{"compound": "the reaction SiH4* → SiH3* + H* on Si-terminated tetragonal MoSi2(112) precovered with 1.8 C6H6 per nm²", "system": "1.65 nm² cell", "method": "rev-vdW-DF2", "remark": "this method missed its lab check on clean surfaces' barriers; an adsorbed state may be short-lived", "reverse reaction barrier with respect to separately adsorbed products [eV]": 1.11}
{"compound": "bare CoSi2(111), ending in a Si-Co-Si trilayer", "system": "Cl atom (bonded to Al, and to Si of the surface; one of 2 alike) of intact adsorbed AlMeCl2, coverage 0.91 per nm²", "method": "r²SCAN ΔSCF on r²SCAN+rVV10 geometries", "remark": "not checked against measurements; at best metastable, as a reacted form is lower", "core-level Cl 2p3/2 binding-energy shift (relative to Cl bonded to Al in gaseous AlMeCl2, after adding the adsorbate-free surface's work function) [eV]": -1.59, "initial-state part of the Cl 2p3/2 shift (relative to Cl bonded to Al in gaseous AlMeCl2, after adding the adsorbate-free surface's work function) [eV]": 1.37, "final-state (screening) part of the Cl 2p3/2 shift (relative to Cl bonded to Al in gaseous AlMeCl2, after adding the adsorbate-free surface's work function) [eV]": -2.96}
{"compound": "β-Ga2O3", "system": "defect pair of a Sn dopant on a Ga site and a Fe dopant on a Ga site, charge +1, spin 5/2, on the Ga site with 6 O at a mean 2.00 Å and the Ga site with 6 O at a mean 2.00 Å, about C1 symmetry, nucleus: O with 2 Ga at 1.84 to 1.94 Å and 1 Fe at 1.96 Å, 1.96 Å from the atom with the most spin", "method": "HSE06 hybrid DFT", "isotropic hyperfine parameter a for ¹⁷O [MHz]": -13.1, "¹⁷O anisotropic hfi parameter (A∥ − a)/2 [MHz]": -2.53, "¹⁷O quadrupole coupling constant [MHz]": 4.50, "EFG asymmetry (Vxx − Vyy)/Vzz": 0.61, "atomic spin population (Voronoi partitioning) [electrons]": 0.137, "s-orbital spin population in the atom's PAW sphere [electrons]": 0.008}
{"compound": "beta-N4Si3", "space_group": "#176", "system": "defect pair of a vacant N site and an O dopant on a N site, on the N site with 3 Si neighbours at a mean 1.73 Å and the N site with 3 Si neighbours at a mean 1.74 Å, net spin 1 μB at charge +1 and 0 μB at charge 0", "method": "r2SCAN meta-GGA", "remark": "one charge is never the lowest (negative U); such values missed their lab check", "reorganization energy in charge state +1, from the optimized geometry of charge state 0 [eV]": 0.93, "Huang–Rhys factor in charge state +1, starting from the geometry of charge state 0": 18, "effective phonon frequency ħΩ for charge state +1 in the +1/0 configuration coordinate diagram [meV]": 46, "reorganization energy in charge state 0, from the optimized geometry of charge state +1 [eV]": 1.07, "Huang–Rhys factor in charge state 0, starting from the geometry of charge state +1": 18, "effective phonon frequency ħΩ for charge state 0 in the +1/0 configuration coordinate diagram [meV]": 52}
{"compound": "AlH2(N(CH3)2) on NiAl(100) terminated by aluminum", "method": "optB88-vdW//rev-vdW-DF2", "remark": "the same calculation in rev-vdW-DF2 missed its lab check", "surface binding energy of the adsorbate, Eb (negative if bound) [eV]": -3.07, "formation energy relative to Al(s), CH4(g), NH3(g) and H2(g) [eV]": -0.92}
{"compound": "the aqueous cleavage of the Si-N bond of Si(OPO(OH)2)(OH)2-NHSiH3 (a cluster model of nitride in phosphoric acid) by OH⁻ with N(CH3)4⁺", "system": "3 further explicit waters, etchant at 1 mol/L, its parts already together, an alternative to the lowest path found, associative path", "method": "ωB97M-V/C-PCM//B3LYP-D4", "remark": "this method missed its lab check; ωB97M-V's Si-N barriers are far below those from measured etch rates", "free energy of activation ΔG_act (25 °C, max. rise from reactants or any prior minimum) [kJ mol⁻¹]": 68.3}
{"compound": "SiF3-H + ClO⁻ reaction (Si–H oxidation in water)", "system": "3 further explicit waters, etchant at 1 mol/L, an alternative to the lowest path found, multistep oxidation", "method": "r²SCAN-D4/SMD//B3LYP-D4", "remark": "this method missed its lab check; rough, as a constrained structure stands in for a saddle; only the oxidant's O transfer was searched, and its Cl transfer may be much faster", "free energy of activation ΔG_act (25 °C, max. rise from reactants or any prior minimum) [kJ mol⁻¹]": 28.3}
{"compound": "dimerized Si(100) (2×1) with a monolayer of F, one on each dimer atom", "system": "O atom (in O2Ru; bonded to Ru) of reacted RuO4 (split into O2Ru (on Si) and 2 × O (on Si)), coverage 0.85 per nm²", "method": "PBEsol ΔSCF on r²SCAN+rVV10 geometries", "remark": "not checked against measurements; other products may be lower; less sure, as electrons probably drifted into a level that the hole pulls down", "O 1s binding energy shift relative to O bonded to Ru in gas-phase RuO4 [eV]": -2.89}